Computed values

Mo2O3 (#167) / r2SCANh / formation enthalpy: -1.86 eV/atom
SnCd2GeN4 (#31) / DFT-r2SCAN / formation enthalpy: 0.04 eV/atom
CsSc8Si2Te8 (P2/m) / r2SCAN+rVV10 / formation enthalpy: -1.29 eV/atom
Al6Sc4MgO16 (#8) / DFT-r2SCAN / formation enthalpy: -3.42 eV/atom